{"compound": "reaction MoOCl4(g) + SiH2Cl2(g) → MoO(SiHCl2)Cl3(g) + HCl(g)", "method": "transition-state theory with Eckart tunneling on PW6B95-D3(BJ)//ωB97X-D3(BJ) (ωB97X-V for some structures)", "remark": "not checked against measurements", "common logarithm of the high-pressure limiting rate coefficient in cm³ molecule⁻¹ s⁻¹ at 100 °C": -31.5, "common logarithm of the high-pressure limiting rate coefficient in cm³ molecule⁻¹ s⁻¹ at 200 °C": -27.9, "common logarithm of the high-pressure limiting rate coefficient in cm³ molecule⁻¹ s⁻¹ at 300 °C": -25.5, "common logarithm of the high-pressure limiting rate coefficient in cm³ molecule⁻¹ s⁻¹ at 400 °C": -23.8}
{"compound": "the bcc Mo(110) / about 10 Å of melt-quenched Ti2ON / bcc Mo(110) junction", "system": "the lowest in energy of 3 small samples, listed from the bottom up, close-packed rows parallel", "method": "LDA + Landauer transport", "remark": "the same calculation in r2SCAN missed its lab check on sharp joins of pure metals; a learned potential made the glass; its magnetic state is unsure", "spin-up resistance-area product [fΩ m²]": 7.40, "spin-resolved specific resistance (spin down) [fΩ m²]": 7.40}
{"compound": "the gas-phase dissociation GaH2(OiPr)⁻ → GaH(OiPr) + H⁻", "method": "ωB97M-V//ωB97X-D3(BJ)", "remark": "not checked against measurements", "ΔE_diss(0 K) [eV]": 2.85}
{"compound": "amorphous indium-zinc oxide (1:3 In:Zn)", "system": "H atom (neighbours Zn at 1.64 Å (which has 3 O), In at 1.84 Å (5 O); nearest O at 2.56 and 2.62 Å; H at 2.17 Å) at an O vacancy holding two H (charge 0; as two H on metals; the missing O was bonded to 2 In and 2 Zn; nearest metals Zn at 1.9 Å, Zn at 2.3 Å, In at 2.4 Å, In at 2.6 Å and Zn at 2.7 Å)", "method": "r2SCAN meta-GGA", "remark": "such values missed their lab check, which had only other elements; a learned potential made the glass; includes a lasting rearrangement of the glass", "C_Q(²H) [MHz]": 0.076, "electric field gradient asymmetry parameter": 0.23}
{"compound": "Ru(0001), with a quarter layer of O in hcp hollows (2×2)", "system": "S atom (in F3S; bonded to 3 F, and to Ru of the surface) of reacted SF4 (split into F3S (on Ru) and F (on Ru)), coverage 0.99 per nm²", "method": "PBEsol ΔSCF on r²SCAN+rVV10 geometries", "remark": "not checked against measurements; other products may be lower", "EB(S 2p3/2) + Φ(adsorbate-free surface) − EB(S 2p3/2 of S bonded to 4 F in gas-phase SF4) [eV]": -4.77}
{"compound": "amorphous InGaZnO4", "system": "Ga atom (with a share of the trapped electrons; neighbours O at 1.90, 1.95 and 2.03 Å; nearest metal Zn at 2.57 Å; 1.79 Å from the defect) at an O vacancy holding one H (charge -1; as H on metal; the missing O was bonded to 2 Ga and 1 Zn; nearest metals Zn at 1.6 Å, Ga at 1.8 Å, Ga at 1.9 Å, Zn at 3.2 Å and In at 3.3 Å)", "method": "LAK on r²SCAN geometries", "remark": "such values missed their lab check; a learned potential made the glass; it may ionize in a larger cell; metals trap two of the electrons, and in HSE06 such forms are almost never as stable as charge +1", "⁷¹Ga quadrupole coupling C_Q (eQV_zz/h) [MHz]": -29.2, "electric field gradient asymmetry parameter": 0.49}
{"compound": "splitting of chemisorbed SiH2I2 into adsorbed SiHI2 and a hydrogen adatom on Si-terminated TaSi2(10-12)", "method": "harmonic transition-state theory on RPBE//rev-vdW-DF2", "remark": "it probably has a faster way to split; no saddle was found on the path", "log10(k1/s⁻¹), forward step, T = 200 °C": 13.0, "log10(k1/s⁻¹), forward step, T = 300 °C": 13.1, "log10(k1/s⁻¹), forward step, T = 400 °C": 13.1, "log10 of the reverse rate constant in s⁻¹ at 300 °C, per site at unit coverages": 8.6, "log10 of the reactive sticking probability at 300 °C": -4.6}
{"compound": "the reaction Mo(EtCp)2* + O* → Mo(cyclo[C(CHCH3)CHCHCHCH])(EtCp)* + OH* on Mo(110)", "method": "optB88-vdW//rev-vdW-DF2", "remark": "the same calculation in rev-vdW-DF2 missed its lab check; the barrier may be too low, as DFT didn't follow the whole path", "barrier height from the separately adsorbed reactants [eV]": 2.01}
{"compound": "Si36N22C28H54 model of a-SiCN:H at 39 at% H", "system": "reaction Si-H + H2S → Si-SH + H2 of one molecule with one Si-H bond, at one 1.49 Å bond picked as typical, with the attacked Si bonded to H at 1.49, N at 1.74, N at 1.75 and C at 1.88 Å, and the leaving H to 1 Si", "method": "r²SCAN+rVV10", "remark": "this method missed its lab check on reaction energies; the glass is a bond-switching model", "reaction energy (relative to the gas-phase molecule and pristine glass, by-product in the gas phase, negative if exothermic) [eV]": -0.39}
{"compound": "HfO2 with the monoclinic P21/c structure and dual cation substitution by La (6.25%) and Nb (6.25%)", "system": "zero external stress, random alloy modelled by one Hf28La2Nb2O64 SQS", "method": "r²SCAN+rVV10", "effective number of nearest neighbors of La": 6.7, "average bond length of La [angstrom]": 2.348, "effective number of nearest neighbors of Hf": 6.7, "average bond length of Hf [angstrom]": 2.129, "effective number of nearest neighbors of Nb": 6.4, "average bond length of Nb [angstrom]": 2.043}
{"compound": "F⁻-induced scission of the Si-Br bond of the halogen-etched Si model cluster Si(SiH3)3-Br in water", "system": "3 additional explicit water molecules, 1 M etchant, associative mechanism", "method": "r²SCAN-D4/SMD//B3LYP-D4", "remark": "this method missed its lab check; rough, as its top isn't a saddle", "ΔG‡ at 25 °C (maximum rise in G from the reactants or any prior minimum) [kJ mol⁻¹]": 51.0, "decadic logarithm of the Eyring–Polanyi rate per bond in s⁻¹ at 25 °C with etchant at 1 mol dm⁻³": 3.9}
{"compound": "amorphous indium-gallium oxide (3:1 In:Ga)", "system": "In atom (bonded to 6 O at 2.06 to 2.25 Å), pristine structure from quench run 1", "method": "r²SCAN with semicore states", "remark": "such values missed their lab check, which had only other elements; a learned potential made the glass; the sign means little, as η is near 1", "quadrupole coupling constant C_Q of ¹¹⁵In [MHz]": -175}
{"compound": "Si", "system": "Zn_Si–B_Si pair, lowest-energy configuration for each charge state", "method": "DD-r²SCAN", "remark": "the pair may not be bound", "E(-/2-) - E_VBM [eV]": 0.75, "dε(-1/-2)/dP, referenced to the VBM [meV/GPa]": -32, "shift per unit pressure of the (-1/-2) trap depth measured from the conduction band edge, EC − ET [meV/GPa]": 15}
{"compound": "Al on Ga's site with added H near the interface of amorphous SiO2 on amorphous InGaZnO4", "system": "2.6 Å into the amorphous InGaZnO4 from interface 1", "method": "r2SCAN meta-GGA", "remark": "one site in one model; not checked against measurements", "Eb(H) at EF = EV of a-InGaZnO4 (vs. free H atom, Eb > 0 means bound) [eV]": 4.79, "energy required to remove the H atom to a free atom, with the Fermi level at midgap of amorphous InGaZnO4 [eV]": 4.03, "dissociation energy for release of a free H atom, EF = E_CBM of a-InGaZnO4 [eV]": 3.28}
{"compound": "electron-attachment-induced cleavage of vapor-phase MoH(CO)2 into neutral Mo(CO)2 and the atomic hydrogen anion", "method": "CCSD(T)//ωB97X-D3(BJ)", "remark": "not checked against measurements; some of this molecule's thresholds have a large triples correction; a ground state's spin is unsure", "reaction threshold energy from thermochemistry at 0 K [eV]": 2.10}
{"compound": "perovskite SrTiO3 with 1 Zn for Ti and 2 La for Sr in 4 formula units", "system": "lowest arrangement found, stress-free, space group P1", "method": "r²SCAN+rVV10", "remark": "not checked against measurements", "average Sr bond length [angstrom]": 2.705, "shortest nearest-neighbour bond length at Sr sites [angstrom]": 2.499, "effective number of neighbours coordinating strontium": 9.7, "maximum displacement of strontium atoms from their ideal sites [angstrom]": 0.07, "average La bond length [angstrom]": 2.602, "shortest nearest-neighbour bond length at La sites [angstrom]": 2.403}
{"compound": "isolated Br⁰–Pd⁰ atom pair", "system": "lowest electronic state found, unrestricted calculation", "method": "scalar-relativistic r²SCAN", "⟨S²⟩(R = 2.2 Å)": 0.75}
{"compound": "gas-phase dissociation ZrCp2 → ZrCp + Cp", "method": "ωB97M-V//ωB97X-D3(BJ)", "remark": "not checked against measurements; a ground state's spin is unsure", "0 K bond dissociation energy [eV]": 4.92}
{"compound": "methylated amorphous SiO2 (a model of SiOCH), with 2.8 Si-CH3 and 1.4 OH per nm², carrying the product of O-H* + Mo(NtBu)2(NMe2)2 → O-Mo(NtBu)2(NMe2)* + HNMe2", "system": "H2 adsorbed, 1.45 nm² surface unit cell", "method": "transition-state theory on HSE06-D3(BJ)//r²SCAN+rVV10", "remark": "not checked against measurements; one patch of a glass that a learned potential made; the reference surface relaxed to a lower form; the slab may have a lower form", "base-10 logarithm of the rate constant for desorption of the intact molecule in s⁻¹ at 350 °C": 13.1, "base-10 logarithm of the rate constant for desorption of the intact molecule in s⁻¹ at 450 °C": 13.0}
{"compound": "gas-phase dissociative electron attachment e⁻ + BMeEt → BMe + C2H5⁻", "method": "PBE0-D3(BJ)//ωB97X-D3(BJ)", "remark": "not checked against measurements", "reaction threshold energy from thermochemistry at 0 K [eV]": 3.66}
{"compound": "aqueous ligand exchange reaction [SnF2(OH)4]²⁻ + HF → [SnF3(OH)3]²⁻ + H2O", "method": "ωB97M-V/SMD//B3LYP-D4 with 12 explicit outer waters plus a DLPNO-CCSD(T) correction found without them", "remark": "not checked against measurements, and ωB97M-V/SMD's mean absolute error on binding constants is 1.8 log units", "log10 equilibrium constant (25 °C)": 5.4}
{"compound": "amorphous gallium-zinc oxide (1:5 Ga:Zn)", "system": "Zn atom (neighbours O at 1.84, 1.90 and 1.92 Å; nearest metal Zn at 2.97 Å), pristine structure from quench run 2", "method": "HSE06 ΔSCF on r²SCAN geometries", "remark": "not checked against measurements; a learned potential made the glass", "Zn 2p BE shift vs. mean Zn BE of the defect-free film [eV]": 0.48}
{"compound": "an isolated pair of neutral K and Lu atoms", "system": "lowest electronic state found, positive if the Lu end is positive", "method": "scalar-relativistic r²SCAN", "dipole at 1.3 Å internuclear separation [D]": 0.06, "dipole at 1.4 Å internuclear separation [D]": -0.17, "dipole at 1.5 Å internuclear separation [D]": -1.42, "dipole at 1.6 Å internuclear separation [D]": -2.07, "dipole at 1.8 Å internuclear separation [D]": -3.44, "dipole at 2 Å internuclear separation [D]": -3.62}
{"compound": "Al(CH3)2ClI_ads → Al(CH3)2I_ads + Cl_ads on aluminum-terminated theta-phase CuAl2(001)", "method": "rev-vdW-DF2", "remark": "a lower path, on which other bonds change too, may exist", "transition-state Al–Cl bond length for the bond being broken [angstrom]": 2.69, "magnitude of the imaginary frequency at the transition state in the rigid-slab approximation [cm^-1]": 90, "net atomic Bader charges summed over the adsorbate in the transition state [e]": -1.02, "ΔE_ZPE‡ for the forward reaction [eV]": -0.02}
{"compound": "cassiterite (SnO2)", "system": "W_Sn, q = +2, defect density 1×10²⁰ cm⁻³, without phonon-carrier scattering, orientational average", "method": "r²SCAN + T-matrix and Boltzmann transport", "remark": "this method missed its lab check on dopants that give free carriers; the change in the bonds probably reaches beyond the atoms calculated", "LTC at 300 K with the defect modelled solely by its mass difference ΔM [W/(m K)]": 42.0}
{"compound": "amorphous indium-zinc oxide (5:1 In:Zn)", "system": "O atom (bonded to 3 In at 2.05 to 2.17 Å), pristine structure from quench run 1", "method": "r2SCAN meta-GGA", "remark": "such values missed their lab check; a learned potential made the glass", "NQCC C_Q for ¹⁷O [MHz]": -4.60, "electric field gradient asymmetry parameter": 0.54}
{"compound": "gaseous Mn(allyl)2", "system": "name: bis(allyl)manganese", "method": "binary-encounter-Bethe (BEB) theory on Hartree-Fock orbitals with an ωB97M-V threshold", "remark": "not checked against measurements; Hartree-Fock's electronic state may differ from DFT's; a ground state's spin is unsure", "electron-impact ionisation rate coefficient for Maxwellian electrons at kT = 2 eV [m³/s]": 1.3e-15, "electron-impact ionisation rate coefficient for Maxwellian electrons at kT = 3 eV [m³/s]": 6.6e-15, "electron-impact ionisation rate coefficient for Maxwellian electrons at kT = 5 eV [m³/s]": 3.1e-14, "electron-impact ionisation rate coefficient for Maxwellian electrons at kT = 10 eV [m³/s]": 1.3e-13}
{"compound": "bilayer WSe2 (0° twist, sliding from AbA BcB to AbA CaC)", "system": "compressive normal stress of 2 GPa across the layers, letters run bottom to top, capital letters denote anions", "method": "DFT-LDA", "remark": "the same calculation in r2SCAN+rVV10 missed its lab check", "Frenkel–Kontorova width of a shear-type domain wall [nm]": 2.88}
{"compound": "formation of Al(CH3CH(CH2)CH3)3* and Cl* from Al(CH3CH(CH2)CH3)3Cl* on the Al3Ta(110) slab terminated by Al atoms", "method": "rev-vdW-DF2", "transition-state Al–Cl bond length for the bond being broken [angstrom]": 3.62, "magnitude of the imaginary frequency at the transition state in the rigid-slab approximation [cm^-1]": 18, "net atomic Bader charges summed over the adsorbate in the transition state [e]": -0.96, "ΔE_ZPE‡ for the forward reaction [eV]": 0.00}
{"compound": "clean Cu(111)", "system": "tetrakis(ethylmethylamido)hafnium adsorbed on a full inhibitor layer of pyridine (bound by pyridine → C5H4N* + ½ H2; 4.7 per nm²), 1.48 nm² surface unit cell", "method": "r²SCAN+rVV10", "shortest intermolecular H···H contact (molecule to inhibitor) [angstrom]": 2.25, "Hf height of the precursor above the pristine layer's top heavy atom [angstrom]": 4.5, "net Bader charge on the adsorbed molecule [e]": 0.00}
{"compound": "H/O/TiN(111) with a full O layer on the next-layer N sites and an H:O ratio of 1:3, H sitting on O", "system": "HfCl4 adsorbed, 0.93 nm² surface unit cell", "method": "r²SCAN+rVV10", "remark": "not checked against measurements; includes a surface proton's move", "molecular ΔE_ads (negative for binding) [eV]": -1.36}
{"compound": "gas-phase dissociative electron attachment e⁻ + Pd(acac) → Pd⁻ + acac", "system": "acac: acetylacetonato", "method": "B2GP-PLYP-D3(BJ)//ωB97X-D3(BJ)", "remark": "not checked against measurements", "reaction threshold energy from thermochemistry at 0 K [eV]": 2.18}